First-principles data

According to PET-OMat-S (machine-learned potential), trigonal Pb5SnSi2 [P3m1] has a volume of 36.0 Å3/atom.
At the GGA-PBEsol level, rhombohedral InScO3 [R3c] ((0001) biaxial strain, ε = +1.2%) shows an a of 5.465 Å, a unit-cell edge length c of 14.23 Å, a calculated density of 5.623 g/cc, an average distance from each atom to its closest neighbor of 2.086 Å, a minimum first-shell distance around Sc of 2.074 Å and a longest Sc bond length in the first coordination shell of 2.193 Å.
At the PET-OMAD-S (machine-learned potential) level, ZrRuPBr [Pmm2] shows a volume of 21.4 Å3/atom.
According to r²SCAN, a nanosheet of Hf2S3Se has an ionization energy of 6.26 eV.
According to DFT-LDA, trigonal PbGe2C [P3m1] has a volume of 18.5 Å3/atom.
At the GGA-PBEsol level, tetragonal hafnium zirconate [P-4m2] (uniaxial [110] strain of -0.8%) shows a calculated minimum direct band gap of 4.298 eV.
At the DFT-LDA level, monoclinic Cr2CuAgSe4 [Cm] ((001) biaxial strain, ε = +3%) shows a longest Se bond length in the first coordination shell of 2.660 Å and a perpendicular strain ε⊥ along the (001) normal of -3.546 %.
According to PBE+D3, monoclinic AlIn4N5 [C2/m] ((001) biaxial strain, ε = -2%) has a me* of 0.12 m0.
At the revTPSS level, orthorhombic PtW [Pmma] shows a N(E) within ~0.2 eV of EF of 0.638 states/eV per atom and an average electron speed at the Fermi level of 4.040 10⁵ m/s.
At the PET-OMat-S (machine-learned potential) level, tetragonal MoVC [I-4m2] shows a lowest q = 0 optical phonon frequency ν_opt (minus sign if imaginary) of 140.8 cm⁻¹.
According to GGA-PBEsol, tetragonal TiCuRbN2 [P-4m2] ((110) biaxial strain, ε = +1.6%) has a volume of 16.8 Å3/atom.
At the DFT-LDA level, Hf2CS MAX phase [P63/mmc] (remark: doubtful: it includes the strain energy of another functional's geometry) shows a ΔHf of -1.61 eV/atom.
At the GGA-PBE level, cubic potassium trifluoromanganate (remark: not the ground state) shows a largest single-site spin moment (m_max) of 4.323 Bohr magnetons. As measured, it has an ordered moment of 5 μB (perovskite, for Mn).
According to GGA-PBEsol, a nanosheet of Sn2SSe has an ionization energy of 4.32 eV.
According to HSE06@PBE, a sheet of ZnHgBr4 has an electron affinity (EA) of 4.29 eV.
At the GGA-PBEsol level, monoclinic GeSi3O8 [C2/m] (+2.4% biaxial strain parallel to (001), zero out-of-plane strain) shows a reciprocal of the direction-averaged inverse hole effective mass of 1.309 m0 and a direction-averaged in-plane stress σip (positive for tension) of 15.49 GPa.